a bilayer of HfSSe (S-Hf-Se from the bottom) on HfSe2 in AbC AbC stacking, sites lettered from the bottom, anions in capitals, strained to a common lattice / rev-vdW-DF2 with spin-orbit coupling (remark: not checked against measurements) / zone-center VBM energy with the top-side vacuum level set to zero: -5.395 eV / fraction of the VBM state localized on layer 1 from the bottom: 99 % / fraction of the VBM state localized on layer 2 from the bottom: 1 % / E_CBM(M) − E_vac (top side): -5.235 eV / CBM weight on layer 1 from the bottom: 45 % / CBM weight on layer 2 from the bottom: 55 %
the reaction Si3H8* → SiH3SiHSiH3* + H* on Ni-terminated δ-Ni2Si(100) (axes b < a < c) precovered with 5.7 CO per nm², 1.05 nm² cell / r2SCAN+rVV10//rev-vdW-DF2 (remark: the same calculation in rev-vdW-DF2 missed its lab check on clean surfaces' barriers; the layer rearranges into a higher form than its reference, and a lower one may exist; an adsorbate has partly split) / reverse barrier height, E_b,rev, from products at infinite separation on the surface: 1.18 eV
second intermediate in the aqueous oxidation of the Si-Si bond of SiH2(OH)-SiH3 (a cluster model of silicon) by H2O2 with HCl, 3 further explicit waters, etchant at 1 mol/L, its parts already together, multistep oxidation; at this point: adduct / B3LYP-D4/C-PCM / Si-Si bond distance (bond to the leaving group): 2.349 Å
diamond-cubic Ge (space group Fd-3m), As on Ge's site next to C on Ge's site, net spin 1 μB at charge 0 and 0 μB at charge -1 / HSE06 (remark: the pair isn't bound at some charges; such values missed their lab check) / PL FWHM (0 K, hole capture, initial charge -1): 0.13 eV
cubic PtAl2 (space group Fm-3m), Ta dissolved, rich limits set by the pure elements or spontaneous vacancies, ignoring other compounds / r2SCAN (remark: this method missed its lab check) / equilibrium activation energy Q for diffusion via Al vacancies in the Pt-rich limit, measured from its lowest-energy site: 2.34 eV / activation energy for Al-vacancy-mediated diffusion at equilibrium under Al-rich conditions, referenced to the most stable site: 3.79 eV
monoclinic HfO2 (space group P21/c), N–Nb defect pair (NO–NbHf), charge -1, spin 1/2, on the O site with 4 Hf at a mean 2.20 Å, about C1 symmetry, nucleus: O with 3 Hf at 2.13 to 2.25 Å and 1 Nb at 2.17 Å, 2.17 Å from the atom with the most spin / DD-PBE0 on HSE06 geometries / isotropic ¹⁷O HFCC: 0.19 MHz / anisotropic ¹⁷O hyperfine coupling constant b (A∥ = a + 2b): -2.71 MHz / net spin within the atom's Voronoi cell: 0.022 electrons
thermal ALD growth of Rh on Rh(111) from alternating pulses of [Rh(Me-amd)(CO)2] and SiH4, doses: 10 Pa for 2 s then 100 Pa for 10 s, with 5 s purges, Me-amd: N,N'-dimethylacetamidinate / a mean-field microkinetic model on RPBE//rev-vdW-DF2 (worse than guessing on published processes) (remark: this model missed its lab check; the model has no sink for the precursor's carbon, so any that stays limits growth; self-limited growth, with solid Si favoured; not yet steady; growth that counts as self-limited may still rise with the dose) / net growth per cycle of rhodium at a deposition temperature of 200 °C: 0.25 atoms/nm² / net growth per cycle of rhodium at a deposition temperature of 300 °C: 1.6 atoms/nm²
hexagonal MoC (space group P-6m2), W_{i} diffusion / PBEsol on r2SCAN geometries (remark: not checked against measurements) / barrier to long-range 3D migration: 3.99 eV / solution energy at the highest saddle point, relative to bulk W: 12.80 eV / true interstitial energy above the ground-state configuration on a host lattice site: 0.68 eV / interstitial migration energy E_m along a path that never takes a substitutional site: 3.32 eV